{"formula": "NbRu3Ge2", "sg": "P4/mmm", "case": "(110) surface, 4.2 Å film", "xc": "HSE06", "electronic DOS in a window of about ±0.2 eV centered on the Fermi energy [states/eV per atom]": 0.684}
{"formula": "CrCuAl", "sg": "P4/nmm", "case": "(001) surface, 8.4 Å film", "xc": "r²SCAN", "electronic DOS in a window of about ±0.2 eV centered on the Fermi energy [states/eV per atom]": 0.549}
{"formula": "RuTi3", "sg": "No. 71", "xc": "r2SCAN+rVV10", "electronic DOS in a window of about ±0.2 eV centered on the Fermi energy [states/eV per atom]": 0.998, "mean Fermi speed [10⁵ m/s]": 2.766}
{"formula": "MnPdLaGe2", "sg": "No. 119", "case": "(100) surface plane, film 4.2 angstroms in thickness", "xc": "PBEsol", "electronic DOS in a window of about ±0.2 eV centered on the Fermi energy [states/eV per atom]": 0.874, "spin polarization near E_F [%]": -14.65, "maximum local spin moment [Bohr magnetons]": 3.326}
{"formula": "GaZnCa6", "sg": "No. 139", "case": "(100) surface plane, film 7.8 angstroms in thickness", "xc": "HSE06", "electronic DOS in a window of about ±0.2 eV centered on the Fermi energy [states/eV per atom]": 0.748}
{"formula": "tantalum (Ta)", "sg": "No. 229", "xc": "PBEsol", "electronic DOS in a window of about ±0.2 eV centered on the Fermi energy [states/eV per atom]": 1.330, "mean Fermi speed [10⁵ m/s]": 6.051}
{"formula": "holmium antimonide (HoSb)", "sg": "No. 225", "xc": "LDA", "electronic DOS in a window of about ±0.2 eV centered on the Fermi energy [states/eV per atom]": 8.837, "mean Fermi speed [10⁵ m/s]": 0.328, "spin polarization near E_F [%]": -96.04, "maximum local spin moment [Bohr magnetons]": 3.641, "measured": "ordered moment 9.3 μB (for Ho)"}
{"formula": "Hf2C", "sg": "No. 227", "case": "(110) surface plane, film 8.1 angstroms in thickness", "xc": "BLYP", "electronic DOS in a window of about ±0.2 eV centered on the Fermi energy [states/eV per atom]": 0.948}